Al8Mo3 in C2/m (averaged over orientations, single crystal with fully diffuse surfaces) was studied in RPBE + a Boltzmann size-effect model (remark: not checked against measurements; its bulk resistivity comes from a calculation that missed its lab check; it has a gap in HSE06, so may be no metal), where its thin-film resistivity at 295 K (5 nm thick) equals 788 μΩ cm, its thin-film resistivity at 295 K (10 nm thick) equals 556 μΩ cm, its thin-film resistivity at 295 K (20 nm thick) equals 420 μΩ cm and its thin-film resistivity at 295 K (50 nm thick) equals 324 μΩ cm. Within RPBE//r2SCAN+rVV10, the reaction O-H* + O-AlCl2* → (O)2AlCl* + HCl (later ligand exchange; following O-H* + AlCl3 → O-AlCl2* + HCl; the grafted Al is bonded to one O and one OH of the surface) on α-cristobalite SiO2(101) with 4.9 single Si-OH groups per nm² (cell cross-section 1.63 nm² parallel to the surface) (remark: not checked against measurements) is found to have a reaction energy (to the separated products) of 1.08 eV, a reaction energy (to the separated products, at the best site found) of 1.04 eV, a reaction energy (to the adsorbed products, before desorption) of 1.04 eV and a desorption energy of the gaseous product of 0.03 eV. An In-site vacancy adjacent to interstitial H in InGaZnO4 in P2/m (Ga and Zn ordered in rows, charge -1, spin 1/2, on the In site with 6 O at a mean 2.19 Å, about Cs symmetry, nucleus: Ga with 5 O at 1.87 to 2.20 Å, 4.63 Å from the atom with the most spin, mean of 2 alike) was studied in DD-PBE0 on HSE06 geometries, where its quadrupole coupling eQVzz/h of ⁶⁹Ga equals -8.01 MHz and its net spin on the atom (in its Voronoi cell) equals 0.000 electrons. Within ωB97M(2)//PBE0-D3(BJ), the gas-phase reaction TaCl4(NEtMe) → TaCl4(NHMe) + C2H4 (remark: not checked against measurements) is found to have an activation enthalpy at 298 K (one step) of 259.1 kJ/mol.